Simulation summary

L21 SnZrCo2 by GGA-PBEsol → phonon-limited resistivity along the most conductive direction at room temperature 29.82 micro-ohm cm, average current spin polarisation with electron–phonon scattering alone 100 %, unsigned mean current spin polarisation with phonon scattering alone 100 %, phonon-limited current spin polarization P, maximized over direction 100 %
orthorhombic GaFe5 (Cmmm) by r2SCAN+DMFT at 600 K with a fixed double counting, paramagnetic, with an assumed rate for phonons → electrical resistivity ρ of the paramagnetic phase at 600 K from DMFT 115 micro-ohm cm, paramagnetic DMFT Seebeck coefficient at 600 K 6 μV K⁻¹
Li2HgBi (F-43m), (111) surface by r2SCAN+rVV10 (remark: perhaps lowered by a distortion) → specific surface energy 0.13 J/m²
rhombohedral Bi2CaSe4 (R-3m), temperature: 900, carriers: electrons, doping: 19 by r²SCAN → AMSET electron mobility along the second-best axis at 900 K 22 cm² V⁻¹ s⁻¹, ratio of POP to total scattering rate for electrons in the pristine crystal at T = 900 K 96 %, electron POP scattering rate at 900 K (undoped crystal) 260.0 per ps, electron mobility at n = 10¹⁹ cm⁻³ and 900 K (AMSET) 15 cm² V⁻¹ s⁻¹, AMSET n-type conductivity at 900 K for n = 10¹⁹ cm⁻³ 26 S/cm, peak n-type thermoelectric power factor S²σ at 900 K along the most favorable axis, from AMSET 3.6 μW/(cm K²)
La4Ni3O8 (I4/mmm) by r2SCAN+U → net magnetic moment μ 0.00 Bohr magnetons per atom
ZnIn2GeAs4 (I-42m) by HSE → minimum vertical separation between the two lowest conduction bands near the CBM (HSE06, up to 5 eV) 1.27 eV
V2NH (R-3m) by GGA-PBEsol → mass density 6.15 g/cm³, D(EF) 0.43 per eV per atom
tetragonal SnAl2MgAs4 (I-42m) by r2SCAN, on the structure from HSEsol, of the electrons alone, at long wavelengths → n (r²SCAN) 2.984, birefringence Δn (r2SCAN) 0.053
cubic V4Mn3GdO12 (Im-3) by r²SCAN → ΔEf -2.62 eV per atom
Cu3Au-type Pb3Na by r²SCAN → net magnetic moment μ 0.00 Bohr magnetons per atom
tetragonal NH4Cu4P4O12F4Cl (P4/nmm) by r²SCAN → ΔE (1st peak − 1st inflection point) 0.4 eV
trigonal Co3Fe2Si (P-3m1), (10-13) facet by r²SCAN → specific surface energy 2.59 J/m²
orthorhombic Mn2VGe3 (Cmmm), (001) facet by r²SCAN → specific surface energy 1.33 J/m²
trigonal Si2Te3 (P-31m) by Boltzmann equation in r2SCAN+rVV10 (remark: without scattering by electrons) → κL,max/κL,min at room temperature (r2SCAN, BTE) 4.59, smallest eigenvalue of the κL tensor at room temperature (r2SCAN-BTE) 0.99 W/m-K, κl,avg (300 K, phonon BTE, r2SCAN) 3.36 W/m-K
Sc2WO6 (P321) by r²SCAN → shear modulus μ 74 GPa, Young modulus 195 GPa
orthorhombic Sc2SrTe4 (Pnma), (111) facet by r²SCAN → specific surface energy 0.55 J/m²
Ba2CuO2I (P21/m) by the Bethe-Salpeter equation for an X-ray absorption spectrum (on r2SCAN's bands) (remark: at one of O's 4 sites) → X-ray absorption cross section at the first maximum of the oxygen K edge from the Bethe–Salpeter equation 2.25 Mb
monoclinic La5Te5S2 (C2/m) by r2SCAN+rVV10, from the optical spectrum → Drude plasma frequency 1.65 eV
trigonal Pt2Rh7 (P-31m) by r²SCAN → width of the hyperbolic energy window 0.00 eV, C* value in CIELAB colour space 3, color coordinate L* 92, a* value 0.00, b* component in CIE L*a*b* color space 3, minimum plasma frequency over polarization directions 7.87 eV
Mg3HgTe4 (I-42m) by HSE → computed lowest direct bandgap 2.24 eV
cubic RuHf (Fd-3m) by r²SCAN → mass density 13.82 g/cm³, energy relative to competing phases 746 meV/atom, atomization energy per atom 6.45 eV per atom, D(EF) 0.74 per eV per atom
monoclinic TiSi2O6 (C2/c) by r²SCAN → volume 11.7 Å³/atom
tetragonal NiCaSiN (P4/nmm) by r²SCAN → shear modulus μ 64 GPa, Young modulus 165 GPa
WC-type NbN by GGA-PBEsol → resistivity ρ at 300 K 30.4 micro-ohm cm [experimental value: NbN (phase not stated): resistivity = 78 μΩ cm]